Calculated properties

Within DFT-PBE, Cd3ZnS4 (P-43m) (remark: doubtful) is found to have a static permittivity of 10.2. Within DFT-PBE, SnGe2Te3 (P-3m1) (remark: doubtful: the gap is so narrow that the bands may be inverted) is found to have a mean electron mass of 0.08 m_e. Within DFT-PBE, rock-salt lead sulfide (+0.75% (001) biaxial strain) is found to have a lowest optical phonon at the zone centre (negative if imaginary) of 23.35 cm⁻¹. CoSi (Fm-3m) was studied in DFT-PBEsol, where its volume equals 12.3 Å³/atom.